DFT results

hybrid DFT (HSE06) predicts that Sn3In3Ni4Sb2 in R3m has a formation enthalpy of -0.21 eV/atom.
BLYP+D3(BJ) predicts that CdGe2O5 in P-1 (remark: doubtful: it includes the strain energy of another functional's geometry) has a formation enthalpy of -1.50 eV/atom.
MACE-MPA-0 (machine-learned potential) gives Cu6Ag in R-3m a formation enthalpy of 0.09 eV/atom.
SOGGA11 gives Cu7Ni3 in C2/m (remark: doubtful: it includes the strain energy of another functional's geometry) a formation enthalpy of 0.09 eV/atom.
DFT (r2SCAN) gives Al5PtCo2Ir2 in C2/m (remark: doubtful: it includes the strain energy of another functional's geometry) a formation enthalpy of -0.83 eV/atom.
PET-OMat-S (machine-learned potential) predicts that Pd4MgSr2Sb3 in P-4m2 has a formation enthalpy of -0.79 eV/atom.
DFT-PBEsol gives La2RhPdB2N2 in C222 (remark: doubtful: it relaxed to a cell whose proportions differ from the given one's by over 8%) a formation enthalpy of -1.14 eV/atom.
DFT (r2SCAN) gives VS in Fm-3m (remark: not the ground state) a formation enthalpy of -1.08 eV/atom. In the lab, VS (phase not stated) shows a formation enthalpy of -45 kcal/mol (298 K).
hybrid DFT (HSE06) predicts that MgCd2Zn3S6 in P3m1 (P3m1 order with 21% unlike pairs) has a formation enthalpy of -0.95 eV/atom.
r²SCAN-L predicts that Pd3InSn2 in P6/mmm (P6/mmm order with 30% unlike pairs) (remark: doubtful: it includes the strain energy of another functional's geometry) has a formation enthalpy of -0.42 eV/atom.
SCAN predicts that CsNbCl6 in F-43m has a formation enthalpy of -1.76 eV/atom.
PET-MAD-S 1.6 (machine-learned potential) gives ScBaSiF in P4/nmm a formation enthalpy of -1.95 eV/atom.
DFT-PBEsol predicts that NpB2C in R-3m has a formation enthalpy of -0.22 eV/atom.
DFT-PBEsol predicts that MnGeSe4 in C2/m (remark: doubtful: it includes the strain energy of another functional's geometry) has a formation enthalpy of -0.32 eV/atom.
DFT-PBEsol gives NiSr2TeO6 in I4/m (remark: not the ground state) a formation enthalpy of -1.95 eV/atom.
DFT-PBEsol predicts that GaAl2Zn3Au3Zr3 in P-1 has a formation enthalpy of -0.48 eV/atom.
DFT-PBEsol gives Y2Ni2CGe2 in C2/m a formation enthalpy of -0.66 eV/atom.
AM05 gives CoRhIrV in Pmmm a formation enthalpy of -0.37 eV/atom.
MACE-MPA-0 (machine-learned potential) gives Al2Ni4Ir2C in P4/mmm a formation enthalpy of -0.37 eV/atom.
r²SCAN+SOC predicts that Cu3Pd4Pt in Pmmm (remark: doubtful: it includes the strain energy of another functional's geometry) has a formation enthalpy of -0.09 eV/atom.
rVV10 gives CdSrSCl2 in P2/m a formation enthalpy of -1.76 eV/atom.
BEEF-vdW predicts that FeCoAl2 in I41/amd (remark: doubtful: it includes the strain energy of another functional's geometry) has a formation enthalpy of -0.47 eV/atom.
DFT (r2SCAN) gives NbHf7C2N2 in Pmm2 a formation enthalpy of -1.06 eV/atom.
optB86b-vdW predicts that Ru7Ag in Fm-3m (remark: doubtful: it includes the strain energy of another functional's geometry) has a formation enthalpy of 0.37 eV/atom.
r²SCAN-L gives AgBaCl6 in R-3m (remark: doubtful: it includes the strain energy of another functional's geometry) a formation enthalpy of -1.18 eV/atom.
AM05 predicts that Cu3Rh2 in R-3m has a formation enthalpy of 0.05 eV/atom.
PET-MAD-S 1.6 (machine-learned potential) predicts that Al2SrBaF10 in C2 has a formation enthalpy of -4.00 eV/atom.
DFT (r2SCAN) predicts that Al3RhCo4Ir4 in P2/m has a formation enthalpy of -0.38 eV/atom.
DFT-PBEsol predicts that PbPdHf in F-43m has a formation enthalpy of -0.48 eV/atom.
DFT (r2SCAN) predicts that Ge7S2Se2Te3 in R-3m has a formation enthalpy of -0.06 eV/atom.
PET-MAD-S 1.6 (machine-learned potential) gives Mg3Ir4Si in I4/mmm a formation enthalpy of -0.54 eV/atom.
DFT-PBEsol gives TiC in P63/mmc a formation enthalpy of -0.46 eV/atom. In experiments on TiC (Fm-3m), the formation enthalpy is -184.6 kJ/mol, or -0.9566 eV/atom (298 K).